First-principles data

Crystal; Case; Functional; Remark; Transition level above valence band of β-Ga2O3 (+2/+1) [eV]; Transition level above valence band of β-Ga2O3 (+2/-1) [eV]; Transition level above valence band of β-Ga2O3 (+1/-1) [eV]
Ga vacancy near the interface of amorphous Al2O3 on β-Ga2O3(-201); 2.3 Å into β-Ga2O3 from interface 1; r²SCAN; "one site in one model; includes a wider rearrangement of the stack; the same calculation in HSE06 missed its lab check"; 0.53; 0.46; 0.43